First-principles data

Crystal  Symmetry  Case  Theory  Result
Ti4NbIn3  P4/mmm  start: r²SCAN  G0W0 from r2SCAN  lifetime of electrons at 2 eV by G0W0 3.05 fs; inelastic mean free path of electrons at 2 eV by G0W0 0.7 nm; lifetime of holes at 2 eV by G0W0 4.0 fs; inelastic mean free path of holes at 2 eV by G0W0 1.3 nm; inelastic mean free path of electrons at 5 eV by G0W0 0.4 nm
SrCo2Ge2  I4/mmm  -  G0W0 from r2SCAN  lifetime of electrons at 2 eV by G0W0 4.6 fs; inelastic mean free path of electrons at 2 eV by G0W0 2.6 nm; inelastic mean free path of electrons at 5 eV by G0W0 1.3 nm; lifetime of holes at 2 eV by G0W0 3.2 fs; inelastic mean free path of holes at 2 eV by G0W0 0.4 nm
D022 NbAl3  -  -  G0W0 from r2SCAN  lifetime of electrons at 2 eV by G0W0 14.7 fs; inelastic mean free path of electrons at 2 eV by G0W0 5.8 nm; inelastic mean free path of electrons at 5 eV by G0W0 1.7 nm; lifetime of holes at 2 eV by G0W0 11.2 fs; inelastic mean free path of holes at 2 eV by G0W0 5.3 nm
ScHf3  P63/mmc  -  G0W0 from r2SCAN  lifetime of electrons at 2 eV by G0W0 4.6 fs; inelastic mean free path of electrons at 2 eV by G0W0 1.2 nm; inelastic mean free path of electrons at 5 eV by G0W0 0.3 nm; lifetime of holes at 2 eV by G0W0 2.5 fs; inelastic mean free path of holes at 2 eV by G0W0 0.9 nm
Sc2InS  R-3m  -  G0W0 from r2SCAN  lifetime of electrons at 2 eV by G0W0 4.9 fs; inelastic mean free path of electrons at 2 eV by G0W0 1.3 nm; inelastic mean free path of electrons at 5 eV by G0W0 0.6 nm; lifetime of holes at 2 eV by G0W0 3.8 fs; inelastic mean free path of holes at 2 eV by G0W0 1.7 nm
MgAg5Au4  P-1  -  G0W0 from r2SCAN  lifetime of electrons at 2 eV by G0W0 14.1 fs; inelastic mean free path of electrons at 2 eV by G0W0 18.5 nm; inelastic mean free path of electrons at 5 eV by G0W0 3.8 nm; lifetime of holes at 2 eV by G0W0 17.8 fs; inelastic mean free path of holes at 2 eV by G0W0 14.81 nm
CsPdSn  Pnma  -  G0W0 from r2SCAN  lifetime of electrons at 2 eV by G0W0 8.0 fs; inelastic mean free path of electrons at 2 eV by G0W0 2.5 nm; inelastic mean free path of electrons at 5 eV by G0W0 0.9 nm; lifetime of holes at 2 eV by G0W0 7.0 fs; inelastic mean free path of holes at 2 eV by G0W0 1.5 nm
Sc2InN  P63/mmc  -  G0W0 from r2SCAN  lifetime of electrons at 2 eV by G0W0 4.4 fs; inelastic mean free path of electrons at 2 eV by G0W0 1.8 nm; inelastic mean free path of electrons at 5 eV by G0W0 0.3 nm; lifetime of holes at 2 eV by G0W0 3.7 fs; inelastic mean free path of holes at 2 eV by G0W0 2.3 nm